Computed values

* In3Ga3Sb5P (P31m): PBE (remark: doubtful: it includes the strain energy of another functional's geometry) enthalpy of mixing ΔH_mix from the P3m1 end members InGaSb2 and InGaP2 -2.102 meV/atom